PbSi4C [Imm2] by LDA => density of states within about 0.2 eV of the Fermi level 0.284 states/eV per atom
SrYZn2Ga2 [P-3m1] by PBEsol => density of states within about 0.2 eV of the Fermi level 0.390 states/eV per atom, shear modulus (Hill average) 41.84 GPa, Young's modulus (Hill average) 100.9 GPa, elastic constant C11 145.6 GPa, elastic constant C12 24.51 GPa, elastic constant C13 29.93 GPa
Ta3Pt4Cu [Pmmm] by r²SCAN+SOC => density of states within about 0.2 eV of the Fermi level 0.555 states/eV per atom
VHfCN [I-4m2], on the lattice of TiHfCN by HSE06 => density of states within about 0.2 eV of the Fermi level 0.329 states/eV per atom
VPt [P4/mmm], [001] axis strained by +2%, remaining dimensions unchanged by PBEsol => density of states within about 0.2 eV of the Fermi level 0.720 states/eV per atom, mean Fermi velocity 4.530 10⁵ m/s, energy relative to the unstrained cell 7.214 meV/atom, uniaxial stress, positive in tension 8.615 GPa
LaGe [Pnma] by LDA => density of states within about 0.2 eV of the Fermi level 0.861 states/eV per atom
Hf4PtCo [P4/mmm] by HSE06 => density of states within about 0.2 eV of the Fermi level 0.496 states/eV per atom, spin polarisation near the Fermi level -10.57 %, shear modulus (Hill average) 71.41 GPa, Young's modulus (Hill average) 182.2 GPa, elastic constant C11 236.9 GPa, elastic constant C12 78.78 GPa
delta′-NbN, (11-20)-plane biaxial strain: -0.5% by r²SCAN => density of states within about 0.2 eV of the Fermi level 0.183 states/eV per atom, mean Fermi velocity 4.589 10⁵ m/s, energy relative to the unstrained cell 1.149 meV/atom, mean in-plane stress, positive in tension -3.509 GPa